Task: estimate the r2SCAN+rVV10 result for B18H16S2 [P21/c].
Answer: theoretical smallest valence-to-conduction band separation at the same k-point 4.31 eV

Task: estimate the r²SCAN result for Eu2Rh5B4 [Fmmm].
Answer: unscreened Drude plasma frequency ħω_p 2.53 eV, minimum Drude plasma frequency over polarization directions 2.36 eV, lowest plasmon energy 13.24 eV, plasmonic quality factor −ε_1/ε_2 at 633 nm 0.00, opaque-surface solar absorptance α_sol 47 % and visible transmittance T_vis at a film thickness of 10 nm 25 %

Q: What does r2SCAN + SOC give for AgInSnSe4 [I-4]?
A: The spin-orbit split-off energy is 0.27 eV, the valence-band spin splitting is 0.00 meV, the spin splitting of the conduction band is 0.00 meV and the k-linear conduction-band spin-splitting coefficient is 0.05 eV Å.

Task: estimate the r²SCAN result for Mg3Ga2Al2 [Immm].
Answer: ħω_p 7.87 eV, r.m.s. Fermi speed 11.9 ×10⁵ m/s, ρλ 10.0 ×10⁻¹⁶ Ω m², ω_p,min 7.75 eV, plasma frequency along the direction where it is highest 8.02 eV and figure of merit ρλ along the optimal transport axis 9.73 ×10⁻¹⁶ Ω m²

Q: What does r²SCAN give for SrCa2LaPt [P4/mmm]?
A: The ħω_p is 2.69 eV, the r.m.s. Fermi speed is 4.40 ×10⁵ m/s, the ρλ is 30.2 ×10⁻¹⁶ Ω m², the ω_p,min is 2.36 eV, the plasma frequency along the direction where it is highest is 3.26 eV and the figure of merit ρλ along the optimal transport axis is 20.6 ×10⁻¹⁶ Ω m².

Task: estimate the r²SCAN result for Hf8C3P2N3 [P-3m1].
Answer: mean Hf Bader volume 11.7 Å3, mean C Bader volume 14.1 Å3, mean P Bader volume 20.4 Å3 and mean N Bader volume 12.6 Å3

Task: estimate the r2SCAN shifted to the HSE06 gap result for RbBa2P5O15 [Pc].
Answer: direct-transition absorption onset at α = 1 × 10⁴ cm⁻¹ 7.98 eV, theoretical absorption threshold measured from the band-gap energy 0.84 eV, direct-transition absorption onset at α = 10 × 10⁴ cm⁻¹ 8.90 eV, direct-transition absorption coefficient α(589 nm) 0.00 per μm and ideal solar cell efficiency for a 0.5 μm thick absorber with direct absorption only 0.0 %

Q: What does r²SCAN give for aluminum(III) oxide [C2/m]?
A: The hole effective mass along the c axis is 1.1 m₀, the b-axis hole effective mass is 2.5 m₀ and the m_h* (⊥ bc plane) is 26 m₀.

Q: What does HSE06 give for Ga2Te2BrCl [Cm]?
A: The theoretical smallest valence-to-conduction band separation at the same k-point is 2.04 eV, the theoretical E_g^SOC is 1.61 eV and the theoretical minimum direct band gap with spin-orbit coupling is 1.91 eV.

Q: What does r²SCAN give for TaMnPt2 [P4/mmm]?
A: The mean Ta Bader volume is 13.0 Å3, the mean Mn Bader volume is 10.7 Å3 and the mean Pt Bader volume is 18.3 Å3.

Task: estimate the r2SCAN+rVV10 result for NaPb2LaS4 [I4/mmm].
Answer: ΔH_f -1.40 eV/atom

Task: estimate the r²SCAN result for Cs2LiCr(CN)6 [Fm-3m].
Answer: magnetization M 0.00 μ_B/atom

Q: What does HSE06 give for MoSBr [F-43m]?
A: The theoretical E_gap is 1.79 eV.

Q: What does r²SCAN give for ordered Hf0.5Ti0.5Au3 [C2/m]?
A: The N(E_F) with SOC is 0.46 per eV per atom.

Task: estimate the r²SCAN result for BaRh2P4 [I4/mmm].
Answer: bulk modulus B_0 119 GPa

Task: estimate the r²SCAN result for RuRh5Pt2 [I4/mmm].
Answer: interband part of Im ε(ω) at a photon energy of 3 eV 16 and interband part of Im ε(ω) at a photon energy of 5 eV 3.9

Task: estimate the r²SCAN result for La8Ir5Pd [I-4].
Answer: N(E_F) with SOC 0.50 per eV per atom

Q: What does r²SCAN give for Rb2WAs2O9 [P-1]?
A: The volume is 16.8 Å^3/atom.

Q: What does r2SCAN+rVV10 give for KGaBiH [P3m1]?
A: The m_n* parallel to the (001) plane is 0.018 m₀ and the electron m* (∥ c) is 0.34 m₀.

Task: estimate the r²SCAN result for SrCu2Al [P63/mmc].
Answer: average QTAIM charge of Sr 1.35 e, average QTAIM charge of Cu -1.21 e and average QTAIM charge of Al 1.07 e

Task: estimate the r2SCAN+rVV10 result for C13H14Cl2CoN2 [P21/m].
Answer: density of states effective mass for electrons 6.4 m₀, effective density of states for electrons at T = 300 K 4e+20 cm⁻³, E(next same-spin CB) − E(lowest CB) 0.15 eV, hole DOS mass m_dh 19 m₀, hole effective density of states (Nv) at 300 K 2.1e+21 cm⁻³ and VB1–VB2 splitting in the spin channel of the VBM 0.16 eV

Q: What does r²SCAN give for KRaGdWO6 [F-43m]?
A: The K 3p orbital occupancy per atom is 6.0, the DOS-weighted average of E − E_VBM over occupied K 3p states is -11.72 eV, the Gd 5d orbital occupancy per atom is 1.3, the DOS-weighted average of E − E_VBM over occupied Gd 5d states is -2.59 eV, the Gd 4f orbital occupancy per atom is 7.1 and the DOS-weighted average of E − E_VBM over occupied Gd 4f states is -2.12 eV.

Task: estimate the r²SCAN result for NiIr4 [I4/m].
Answer: interband part of Im ε(ω) at a photon energy of 0.5 eV 156, interband part of Im ε(ω) at a photon energy of 0.75 eV 120, interband part of Im ε(ω) at a photon energy of 1 eV 95, interband part of Im ε(ω) at a photon energy of 1.25 eV 71, interband part of Im ε(ω) at a photon energy of 1.5 eV 66 and interband part of Im ε(ω) at a photon energy of 2 eV 43

Task: estimate the r2SCAN+rVV10 result for InCl3 [C2/m].
Answer: C44 5.8 GPa, C55 5.8 GPa, C66 12.8 GPa, C15 0.6 GPa, C25 -1.4 GPa and C35 -0.4 GPa

Q: What does r²SCAN give for HfTiNb [C2/m]?
A: The interband part of Im ε(ω) at a photon energy of 3 eV is 16 and the interband part of Im ε(ω) at a photon energy of 5 eV is 11.

Q: What does r2SCAN+rVV10 shifted to the HSE06 gap give for YAgNpS4 [Imma]?
A: The n(0) is 2.46, the optical permittivity ε_opt is 6.04, the optical constant n at 589 nm is 2.66, the optical anisotropy Δn in the long-wavelength limit is 0.116, the birefringence at 589 nm is 0.197 and the direct-transition absorption onset at α = 1 × 10⁴ cm⁻¹ is 2.68 eV.

Task: estimate the r²SCAN result for Mg16InAl12 [Cm].
Answer: In 5s orbital occupancy per atom 1.4, band center ε_5s − E_F of occupied In states -5.67 eV, In 5p orbital occupancy per atom 2.8, band center ε_5p − E_F of occupied In states -3.43 eV, Al 3p orbital occupancy per atom 3.0 and band center ε_3p − E_F of occupied Al states -3.30 eV

Q: What does r²SCAN give for Cs2NaCmF6 [Fm-3m]?
A: The theoretical E_g^SOC is 3.70 eV.

Q: What does r2SCAN+U give for Ca2UF8 [I4/mmm]?
A: The U spin moment magnitude (with SOC) is 1.63 μ_B and the net spin moment μ_S from a spin-orbit calculation is 1.91 μB per formula unit.

Q: What does r²SCAN give for TbCu4In [F-43m]?
A: The shear modulus G is 57.2 GPa, the Young modulus is 147 GPa, the Poisson's ratio ν is 0.29, the mass density is 9.48 g/cm3, the bulk modulus under hydrostatic loading is 116 GPa and the A^U is 0.15.

Q: What does r2SCAN shifted to the HSE06 gap give for Cs4P2Se6·4H2O [Pnnm]?
A: The n(0) is 1.99, the optical permittivity ε_opt is 3.97, the optical constant n at 589 nm is 2.08, the optical anisotropy Δn in the long-wavelength limit is 0.105, the birefringence at 589 nm is 0.125 and the direct-transition absorption onset at α = 1 × 10⁴ cm⁻¹ is 3.29 eV.

Q: What does r²SCAN give for FeRuP [P4/nmm]?
A: The resistivity × MFP, worst axis is 46.9 ×10⁻¹⁶ Ω m².